Calculated properties

Within MS-B86bl, Co₂NiGa [#123] is found to have an atomic volume of 11.4 Å3/atom.
Sr6AgIn [I4/mmm] (-0.75% uniaxial strain along [110]) was studied in r²SCAN, where its atomic volume equals 43.5 Å3/atom.
Within rVV10, ZrSnS₂Se₂ [#8] is found to have an atomic volume of 25.5 Å3/atom.
Pd3Cu4 [Immm] was studied in EAM (force field) (remark: doubtful: it relaxed to a cell whose proportions differ from the given one's by over 8%), where its atomic volume equals 13.3 Å3/atom.
GaSCl [#156] was studied in HSE06+D3, where its atomic volume equals 24.1 Å3/atom.
Within MACE-MPA-0 (machine-learned potential), Co3RuNi4Si4 [P-1] (-1% biaxial strain in the (100) plane) is found to have an atomic volume of 11.1 Å3/atom.
Within r²SCAN, LaPtAu₂ [#15] (at 1.5 GPa) is found to have an atomic volume of 21.4 Å3/atom.
Bi₄Sb₂Se₉ [#8] was studied in PET-OMAD-S+D3(BJ) (machine-learned potential), where its atomic volume equals 26.0 Å3/atom.
Within GGA-PBEsol, MoGe [#62] is found to have an atomic volume of 15.8 Å3/atom.
Within r²SCAN, Hg₂Ga₂S₃Te [#6] is found to have an atomic volume of 25.8 Å3/atom.
Within r²SCAN, YReCo₄ [#216] is found to have an atomic volume of 13.8 Å3/atom.
Ag2CuIn4 [C2/m] (at 2 GPa) was studied in GGA-PBEsol, where its atomic volume equals 20.0 Å3/atom.
Within r2SCAN+rVV10, CSe2 [P42/mnm] (at 1.5 GPa) is found to have an atomic volume of 25.8 Å3/atom.
Ag₇Ni [#12] was studied in HSE06, where its atomic volume equals 16.8 Å3/atom.
La₂Cu₂Au₃ [#12] was studied in PET-OMAD-S (machine-learned potential), where its atomic volume equals 20.1 Å3/atom.
Within MS-PBEl, MgCu5S5Se [P3m1] (+1.5% biaxial strain in the (0001) plane) is found to have an atomic volume of 19.1 Å3/atom.